Simulation summary

We ran r²SCAN on an O atom (bonded to 1 In, 1 Ga and 1 Zn; 2.55 Å from the defect) at interstitial H (charge -1; as H on metal; nearest metals Ga at 1.6 Å, Zn at 2.3 Å, Zn at 2.5 Å, In at 3.1 Å and Ga at 3.1 Å) in InGaZnO4 (amorphous, quench rate = 270 K/ps) (remark: such values missed their lab check; a learned potential made the glass; usually not the lowest form at this charge; the sign means little, as η is near 1) and found that its ¹⁷O quadrupole coupling C_Q (eQV_zz/h) is -3.71 MHz and its EFG asymmetry parameter η is 0.93.